Simulation summary

Task: estimate the GGA-PBEsol result for Ti2WRu (Fm-3m).
Answer: bulk modulus K 217 GPa

Task: estimate the GGA-PBEsol result for Y2NBi (P4/nmm).
Answer: bulk modulus K 77 GPa

Task: estimate the SevenNet-l3i5 (machine-learned potential) result for Cd3Zn4Se7 (R3m).
Answer: bulk modulus K 50 GPa

Task: estimate the PET-OMat-S (machine-learned potential) result for BaIn2P2 (R-3m).
Answer: bulk modulus K 46 GPa

Q: What does BEEF-vdW give for LuTaSe4 (P2/c)?
A: The bulk modulus K is 58 GPa.

Q: What does vdW-DF2 give for ordered Mg0.5Zn0.5Y (P4/mmm)?
A: The bulk modulus K is 46 GPa.

Q: What does r2SCAN+D3(BJ) give for ordered GaTe0.75Se0.25 (Pm)?
A: The bulk modulus K is 27 GPa.

Q: What does GGA-PBEsol give for Ba3As2Bi (P-62m)?
A: The bulk modulus K is 33 GPa.